First-principles data

| formula | space group | theory | result |
|---|---|---|---|
| HfRhCuZn | I-4m2 | DFT-HSE06 | elastic constant C13 139.3 GPa; elastic constant C33 223.4 GPa; elastic constant C44 72.36 GPa; Poisson's ratio (Hill average) 0.375 |
| Fr₂SbIBr₄ | I4mm, No. 107 | DFT-PBEsol | elastic constant C13 7.63 GPa; elastic constant C33 14.51 GPa; elastic constant C44 7.06 GPa; Poisson's ratio (Hill average) 0.264; longitudinal speed of sound in a polycrystal 1.821 km/s; transverse speed of sound in a polycrystal 1.032 km/s |
| Sr₂LaFe₂RuO₉ | P-3m1, No. 164 | DFT-PBEsol | elastic constant C13 123.7 GPa; elastic constant C33 305.5 GPa; elastic constant C44 96.03 GPa; highest zone-centre vibration of the computed cell 690.0 cm⁻¹; largest spin moment on one atom 2.778 μB; Poisson's ratio (Hill average) 0.283 |
| Ca₄PBiO | I4mm, No. 107 | DFT-PBEsol | elastic constant C13 25.48 GPa; elastic constant C33 92.04 GPa; elastic constant C44 32.63 GPa; Poisson's ratio (Hill average) 0.218; longitudinal speed of sound in a polycrystal 4.952 km/s; transverse speed of sound in a polycrystal 2.973 km/s |
| TlCdRhCl₆ | P312, No. 149 | HISS+SOC | elastic constant C13 13.51 GPa; elastic constant C33 21.40 GPa; elastic constant C44 7.45 GPa; Poisson's ratio (Hill average) 0.328; longitudinal speed of sound in a polycrystal 2.823 km/s; transverse speed of sound in a polycrystal 1.429 km/s |
| BaHN | I4mm | optB88-vdW | elastic constant C13 24.85 GPa; elastic constant C33 102.4 GPa; elastic constant C44 10.69 GPa; Poisson's ratio (Hill average) 0.305; longitudinal speed of sound in a polycrystal 4.084 km/s; transverse speed of sound in a polycrystal 2.161 km/s |
| La2AsSe | P4/mmm | DFT-HSE06 | elastic constant C13 22.36 GPa; elastic constant C33 177.8 GPa; elastic constant C44 28.85 GPa; Poisson's ratio (Hill average) 0.255; longitudinal speed of sound in a polycrystal 4.582 km/s; transverse speed of sound in a polycrystal 2.629 km/s |
| NbPt | P4/mmm, No. 123 | BEEF-vdW | elastic constant C13 158.3 GPa; elastic constant C33 377.5 GPa; elastic constant C44 146.9 GPa; Poisson's ratio (Hill average) 0.287; longitudinal speed of sound in a polycrystal 5.034 km/s; transverse speed of sound in a polycrystal 2.751 km/s |
| Zn₃Cd₂HgTe₆ | P3m1, No. 156 | DFT-PBEsol | elastic constant C13 29.41 GPa; elastic constant C33 81.90 GPa; elastic constant C44 15.58 GPa; Poisson's ratio (Hill average) 0.325; longitudinal speed of sound in a polycrystal 3.331 km/s; transverse speed of sound in a polycrystal 1.695 km/s |
| Ba2NiCu | R3m | DFT-PBEsol | elastic constant C13 7.08 GPa; elastic constant C33 25.00 GPa; elastic constant C44 2.74 GPa; Drude plasma energy (mean over directions) 3.243 eV; Drude plasma energy (in the basal plane) 3.334 eV; Drude plasma energy (along c) 3.052 eV |
| Pt₃Cd | P4/mmm, No. 123 | DFT-HSE06 | elastic constant C13 179.2 GPa; elastic constant C33 282.4 GPa; elastic constant C44 73.32 GPa; Poisson's ratio (Hill average) 0.363; longitudinal speed of sound in a polycrystal 4.016 km/s; transverse speed of sound in a polycrystal 1.860 km/s |
| TiSi₂C₃ | P3m1, No. 156 | DFT-PBEsol | elastic constant C13 91.12 GPa; elastic constant C33 423.5 GPa; elastic constant C44 32.23 GPa; Poisson's ratio (Hill average) 0.322 |
| CsPbSb | R3m | DFT-PBEsol | elastic constant C13 13.05 GPa; elastic constant C33 30.03 GPa; elastic constant C44 12.13 GPa; Poisson's ratio (Hill average) 0.288; longitudinal speed of sound in a polycrystal 2.345 km/s; transverse speed of sound in a polycrystal 1.280 km/s |
| GaGeSb₂ | R-3m, No. 166 | DFT-HSE06 | elastic constant C13 50.78 GPa; elastic constant C33 93.99 GPa; elastic constant C44 42.91 GPa; Poisson's ratio (Hill average) 0.300; longitudinal speed of sound in a polycrystal 3.978 km/s; transverse speed of sound in a polycrystal 2.124 km/s |
| ordered Cs₀.₅K₀.₅NaSe | P4mm, No. 99 | DFT-PBEsol | elastic constant C13 16.77 GPa; elastic constant C33 30.51 GPa; elastic constant C44 7.54 GPa; Poisson's ratio (Hill average) 0.302; longitudinal speed of sound in a polycrystal 3.162 km/s; transverse speed of sound in a polycrystal 1.684 km/s |
| V2MoPd | P4/mmm | DFT-PBEsol | elastic constant C13 158.7 GPa; elastic constant C33 320.3 GPa; elastic constant C44 73.59 GPa; Drude plasma energy (mean over directions) 4.757 eV; Drude plasma energy (in the basal plane) 4.701 eV; Drude plasma energy (along c) 4.867 eV |
| InBN₂ | P-4m2, No. 115 | DFT-PBEsol | elastic constant C13 155.4 GPa; elastic constant C33 429.8 GPa; elastic constant C44 119.3 GPa; Poisson's ratio (Hill average) 0.278; longitudinal speed of sound in a polycrystal 7.596 km/s; transverse speed of sound in a polycrystal 4.210 km/s |
| WAl | P4/nmm, No. 129 | DFT-r2SCAN | elastic constant C13 137.7 GPa; elastic constant C33 317.2 GPa; elastic constant C44 150.2 GPa; Poisson's ratio (Hill average) 0.248; longitudinal speed of sound in a polycrystal 5.620 km/s; transverse speed of sound in a polycrystal 3.251 km/s |
| ordered Cs₀.₅Rb₀.₅NaS | P4mm, No. 99 | WC | elastic constant C13 18.26 GPa; elastic constant C33 34.40 GPa; elastic constant C44 10.53 GPa; Poisson's ratio (Hill average) 0.281; longitudinal speed of sound in a polycrystal 3.555 km/s; transverse speed of sound in a polycrystal 1.963 km/s |
| Ti2Si3C5 | P3m1 | DFT-PBEsol | elastic constant C13 108.0 GPa; elastic constant C33 358.5 GPa; elastic constant C44 45.07 GPa; Poisson's ratio (Hill average) 0.312; longitudinal speed of sound in a polycrystal 9.337 km/s; transverse speed of sound in a polycrystal 4.878 km/s |
| ordered Ga₀.₂Al₀.₈As₀.₄Sb₀.₆ | I-4m2, No. 119 | DFT-PBEsol | elastic constant C13 44.54 GPa; elastic constant C33 87.49 GPa; elastic constant C44 40.17 GPa; Poisson's ratio (Hill average) 0.270; Vickers hardness (empirical estimate) 4.850 GPa; longitudinal speed of sound in a polycrystal 4.860 km/s |
| Cs₂LiScCl₆ | P-3m1, No. 164 | DFT-PBEsol | elastic constant C13 4.10 GPa; elastic constant C33 41.23 GPa; elastic constant C44 2.86 GPa; Poisson's ratio (Hill average) 0.303; longitudinal speed of sound in a polycrystal 2.722 km/s; transverse speed of sound in a polycrystal 1.447 km/s |
| Ni2GaSi | P4/mmm | DFT-PBEsol | elastic constant C13 150.3 GPa; elastic constant C33 211.3 GPa; elastic constant C44 64.76 GPa; Drude plasma energy (mean over directions) 5.912 eV; Drude plasma energy (in the basal plane) 6.347 eV; Drude plasma energy (along c) 4.928 eV |
| Be4Zn4S5Se3 | R3m | DFT-PBEsol | elastic constant C13 43.84 GPa; elastic constant C33 167.3 GPa; elastic constant C44 36.41 GPa; Poisson's ratio (Hill average) 0.278; longitudinal speed of sound in a polycrystal 5.776 km/s; transverse speed of sound in a polycrystal 3.205 km/s |
| LaCl₂I | R-3m, No. 166 | HSE06+D3(BJ) | elastic constant C13 13.62 GPa; elastic constant C33 31.56 GPa; elastic constant C44 12.77 GPa; Poisson's ratio (Hill average) 0.381 |
| BaCa₂Sb₂ | P-3m1, No. 164 | DFT-PBEsol | elastic constant C13 22.55 GPa; elastic constant C33 40.82 GPa; elastic constant C44 24.97 GPa; Poisson's ratio (Hill average) 0.268; longitudinal speed of sound in a polycrystal 3.701 km/s; transverse speed of sound in a polycrystal 2.084 km/s |
| Na₆OSe₂ | P-3m1, No. 164 | DFT-PBEsol | elastic constant C13 20.54 GPa; elastic constant C33 51.55 GPa; elastic constant C44 22.05 GPa; Poisson's ratio (Hill average) 0.236; longitudinal speed of sound in a polycrystal 4.436 km/s; transverse speed of sound in a polycrystal 2.608 km/s |
| Ca₃BeN₂O | P4/mmm, No. 123 | DFT-HSE06 | elastic constant C13 50.26 GPa; elastic constant C33 223.3 GPa; elastic constant C44 27.00 GPa; Poisson's ratio (Hill average) 0.284; longitudinal speed of sound in a polycrystal 7.538 km/s; transverse speed of sound in a polycrystal 4.136 km/s |
| NaLi3Se2 | P-4m2 | DFT-PBEsol | elastic constant C13 18.42 GPa; elastic constant C33 60.99 GPa; elastic constant C44 15.80 GPa; Poisson's ratio (Hill average) 0.259; longitudinal speed of sound in a polycrystal 4.508 km/s; transverse speed of sound in a polycrystal 2.571 km/s |
| Sr₂NiAl | R3m, No. 160 | DFT-PBEsol | elastic constant C13 12.53 GPa; elastic constant C33 28.86 GPa; elastic constant C44 5.12 GPa; Poisson's ratio (Hill average) 0.391; longitudinal speed of sound in a polycrystal 3.008 km/s; transverse speed of sound in a polycrystal 1.274 km/s |
| K₃InBr₄ | I4/mmm, No. 139 | DFT (LDA) | elastic constant C13 6.13 GPa; elastic constant C33 53.36 GPa; elastic constant C44 3.79 GPa; Poisson's ratio (Hill average) 0.323; longitudinal speed of sound in a polycrystal 3.096 km/s; transverse speed of sound in a polycrystal 1.583 km/s |
| RbZnSb | P-6m2, No. 187 | DFT-PBEsol | elastic constant C13 6.38 GPa; elastic constant C33 36.29 GPa; elastic constant C44 10.94 GPa; Poisson's ratio (Hill average) 0.228; longitudinal speed of sound in a polycrystal 3.378 km/s; transverse speed of sound in a polycrystal 2.005 km/s |